| Formula | Space group | System | Functional | Result |
|---|---|---|---|---|
| Cu₃Be₈Al | R3m | (0001) face | r2SCAN meta-GGA | specific surface energy 2.0 J m-2 |
| MgZrNi₄ | F-43m | - | r2SCAN meta-GGA | mass per unit volume 7.39 g/cm3; formation energy with respect to competing phases -36 meV per atom; crystal binding energy relative to isolated atoms 4.72 eV per atom; N(E_F) 0.49 per eV per atom |
| LiMgOF | P4/mmm | - | HSE06 hybrid DFT | computed band gap 7.3 eV |
| Zn₂Ge₂Te₅ | P-3m1 | (0001) face | r²SCAN+rVV10 | specific surface energy 0.2 J m-2 |
| strontium mononitride | C2/m | - | HSE06 hybrid DFT | computed smallest valence-to-conduction band separation at the same k-point 1.14 eV |
| chalcopyrite zinc tin diarsenide | - | - | the study of doping limits (r²SCAN, against HSE06's band edges) | p-type Fermi level limit above E_v -0.25 eV; n-type doping limit below the conduction band minimum -0.41 eV |
| Mo₂ZnSi₂ | P4/mbm | (100) face | r2SCAN meta-GGA | specific surface energy 2.0 J m-2 |
| Ba₃AlO₃NHF | P2₁2₁2₁ | - | r²SCAN+rVV10 | volume per atom 16 Å³ per atom |